| Crystal | System | Functional | Remark | Result |
|---|---|---|---|---|
| the aqueous equilibrium [Fe(C2H7NO)(H2O)4]²⁺ ⇌ [Fe(C2H7NO)(OH)(H2O)2]⁺ + H2O + H⁺ | ligand, in any protonation state: ethanolamine | PBE0-D3(BJ)/SMD//B3LYP-D4 with 12 explicit outer waters | the same calculation in ωB97M-V/SMD missed its lab check; the method's mean absolute error on like measurements is 2.2 log units | acid dissociation exponent at 25 °C 7.8 |
| reaction [Ce(C2HO4)(H2O)7]²⁺ ⇌ [Ce(C2O4)(H2O)7]⁺ + H⁺ in aqueous solution | ligand, in any protonation state: oxalate | ωB97M-V/SMD//B3LYP-D4 with no outer waters and a literature proton hydration energy | this method missed its lab check; the method's mean absolute error on like measurements is 4.1 log units | acid dissociation exponent at 25 °C -2.1; ΔrG° at 25 °C -12.2 kJ mol⁻¹ |